Calculated properties

* amorphous In-Ga-Zn oxide (In:Ga:Zn = 1:3:2), O atom (bonded to 1 In and 2 Ga; 2.95 Å from the defect) at an O vacancy holding one H (charge -1; as H on metal; the missing O was bonded to 2 In, 1 Ga and 1 Zn; nearest metals Ga at 1.8 Å, In at 1.9 Å, Zn at 2.6 Å, In at 3.0 Å and Ga at 3.6 Å): r²SCAN (remark: such values missed their lab check; a learned potential made the glass; it may ionize in a larger cell; metals trap two of the electrons, and in HSE06 such forms are almost never as stable as charge +1) nuclear quadrupole coupling constant C_Q of ¹⁷O 4.51 MHz, ηQ 0.20
* Mo((CH3)3CN)2 adsorbed on Mo(110): rev-vdW-DF2 (remark: a ligand is bound by another atom than usual) shortest Mo(adsorbate)–Mo(surface) bond length 2.43 Å, smallest bond length between N of the adsorbate and Mo of the surface 2.06 Å, longest C-C bond length in the adsorbate 1.54 Å, length of the longest Mo-C bond within the adsorbed species 2.62 Å, intra-adsorbate Mo–N bond length 2.15 Å, length of the longest C-N bond within the adsorbed species 1.52 Å
* clean Si(001)-2×1, reaction SiH3CH3(g) → SiH2CH3* + H* (dissociative adsorption; SiH2CH3 goes to the P atom and H to the Si atom) at the two atoms of one dimer (bare Si and bare P), 2.36 nm² cell: transition-state theory on rev-vdW-DF2//r2SCAN+rVV10 (remark: r2SCAN+rVV10 missed its lab check on barriers) log10 r (r in s⁻¹ per free site), from the gas phase at 1 Torr and 400 °C 1.1, log10 r (r in s⁻¹ per free site), from the gas phase at 1 Torr and 600 °C 1.2, log10 r (r in s⁻¹ per free site), from the gas phase at 1 Torr and 800 °C 1.4, log10 r (r in s⁻¹ per free site), from the gas phase at 1 Torr and 1000 °C 1.5, common logarithm of the rate constant in s⁻¹ for the adsorbed reactant to cross the barrier at 400 °C 9.7, common logarithm of the rate constant in s⁻¹ for the adsorbed reactant to cross the barrier at 600 °C 10.2
* the gas-phase ion-pair formation e⁻ + HN3 → N2H⁻ (as loosely held pieces) + N⁺ + e⁻, parent molecule: hydrazoic acid: PBE0-D3(BJ)//ωB97X-D3(BJ) (remark: not checked against measurements) Eth (thermochemical, 0 K) 18.54 eV
* a-InZnO (In:Zn = 1:1), O atom (bonded to 2 In and 1 Zn; 2.57 Å from the defect) at an O vacancy (charge +2; the missing O was bonded to 2 In and 1 Zn; nearest metals In at 2.1 Å, Zn at 2.2 Å, In at 2.3 Å, Zn at 2.9 Å and In at 2.9 Å): LAK on r2SCAN geometries (remark: such values missed their lab check; a learned potential made the glass) nuclear quadrupole coupling constant C_Q of ¹⁷O 5.29 MHz
* an intermediate of the gas-phase ligand exchange MoO2Cl2 + AlH3 → MoH(O)2Cl + AlH2Cl, singlet, with both the old and the new bonds: PW6B95-D3(BJ)//ωB97X-D3(BJ) (remark: not checked against measurements) enthalpy minus the summed enthalpies of the isolated reactants, all at 298 K -94.7 kJ mol⁻¹
* aqueous oxidation of the Si-Si bond of SiH2(OH)-SiH2BH3⁻ (a cluster model of boron-doped silicon) by H2O2, 3 further explicit waters, etchant at 1 mol/L, multistep oxidation: ωB97M-V/SMD//B3LYP-D4 (remark: this method missed its lab check) E_elec(RC) rel. to isolated reactants -43.9 kJ mol⁻¹, relative electronic energy of TS1 (Si–O formation and 3 H transfers, separated reactants taken as zero) 50.4 kJ mol⁻¹, ΔE_elec of the intermediate (adduct) vs. separated reactants 37.4 kJ mol⁻¹, electronic energy of the second transition state relative to the separated reactants (Si-O forms, Si-Si breaks, O-O breaks and 3 H transfers) 66.7 kJ/mol, ΔE_elec of the product complex vs. separated reactants -585.3 kJ mol⁻¹
* reaction cyclo[CH2CHCHCHCHCH]* → C6H6* + H* on Si-terminated tetragonal WSi2(112): optB88-vdW//rev-vdW-DF2 (remark: not checked against measurements) reaction energy for separately adsorbed reactants and products -0.25 eV
* diamond cubic Si, Ag on a lattice site, charge 0, spin 1/2, about Cs symmetry: r2SCAN on HSE06 geometries (remark: not the lowest state that a search found; not HSE06's ground state; may be spin-contaminated; sensitive to the k-mesh) spin population summed over all Ag atoms 0.15 electrons, spin population summed over all Si atoms 0.85 electrons
* Y-doped SrTiO₃ perovskite with 1 Y on Ti sites and 1 interstitial hydrogen per 4 f.u., lowest arrangement found, stress-free, space group P1, pseudocubic axes a ≤ b ≤ c: DFT-LDA (remark: the same calculation in PBEsol on the r2SCAN+rVV10 structure missed its lab check) electronic dielectric constant along a 5.43, bb component of the electronic dielectric tensor 4.99, high-frequency dielectric constant along c 4.98
* the aqueous equilibrium [Ca(H2O)9]²⁺ + C5H7O2⁻ ⇌ [Ca(C5H7O2)(H2O)5]⁺ + 4 H2O, ligand, in any protonation state: acetylacetonate: LC-ωPBE-D3(BJ)/SMD//B3LYP-D4 with no outer waters (remark: the same calculation in ωB97M-V/SMD missed its lab check; the method's mean absolute error on like measurements is 8.8 log units) log10 of the stability constant at 25 °C 15.2
* a-Al₂O₃ with a surface OH coverage of 7.2 per nm², WF6 adsorbed on a full inhibitor layer of acetic acid (bound by AcOH + OH* → C2H3O2* + H2O; 5.4 per nm²), 1.11 nm² cell: r2SCAN+rVV10 (remark: one patch of a glass that a learned potential made; the reference layer relaxed to a lower form; the slab has a lower form) shortest distance from the molecule's W to an inhibitor's O 2.22 Å, z(W, precursor) − z(top heavy atom, undisturbed layer) 1.4 Å, net charge of the adsorbed molecule by Bader charge analysis -0.18 e